{"formula": "PdNb₆W", "sg": "I4/mmm, no. 139", "xc": "DFT-HSE06", "C33 [GPa]": 288.0, "C44 [GPa]": 65.08, "isotropic Poisson ratio (VRH)": 0.352, "polycrystalline longitudinal elastic wave velocity vl [km/s]": 5.381, "transverse wave speed cT in a polycrystalline solid [km/s]": 2.574, "elastic Debye temperature θD [K]": 334.1}